Formula & Symmetry & Case & Theory & Remark & Result \\
\hline
Ba$_{4}$Ni$_{3}$O$_{9}$ & P321 & - & r2SCANh & - & calculated E$_{g}$^dir 2.33 eV; calculated electronic band gap E$_{g}$ with SOC included 2.27 eV; crystal density 6.41 g/cc; energy relative to the most stable decomposition products -3 meV per atom \\
Fe$_{2}$O$_{4}$Sr & Pnma & - & r2SCAN+U & - & total magnetic moment per atom 0.00 μB per atom \\
Au$_{7}$Mn & Fm$\bar{3}$m & double counting: fixed, bands: r2scan, kelvin: 600 & r2SCAN+DMFT at 600 K with a fixed double counting & sensitive to the assumed scattering & DMFT power factor in the paramagnetic state at 600 K 46.1 μW/(cm K²) \\
Cs2RbO & P-3m1 & (01-14) surface & r2SCAN+rVV10 & perhaps lowered by a distortion & specific surface energy 0.07 J m-2 \\
CaIn$_{2}$Zn$_{2}$(100) & I4/mmm & - & r2SCAN & - & specific surface energy 0.80 J m-2 \\
CsPaO3 & Pm-3m & - & HSE06 & - & calculated E$_{g}$^dir 4.95 eV; crystal density 7.97 g/cc \\
PrNdTe2 & R-3m & - & the free ion's multiplets & - & μ$_{eff}$ (free f ion, 300 K) 3.6 μ_B \\
Sr2ZrNbO6 & P21/c & - & r2SCAN, from the Fermi surface & - & mean plasma energy ħω_p 2.45 eV \\
Mo$_{2}$Si(321) & I4/mcm & - & r2SCAN & - & specific surface energy 2.68 J m-2 \\
Mo$_{3}$O$_{8}$Ta & P1 & - & r2SCAN & - & crystal density 7.37 g/cc; energy relative to the most stable decomposition products 56 meV per atom; E$_{coh}$ per atom 6.24 eV atom⁻¹; density of states at the Fermi energy 0.16 per eV per atom \\
Sn3GeO8 & Cmmm & temperature: 300 & r2SCAN & - & r2SCAN BTE lattice thermal conductivity along c at 300 K 36.33 W/m·K \\
BTaW$_{2}$(170) & Cmcm & - & r2SCAN & - & work function Φ 4.81 eV \\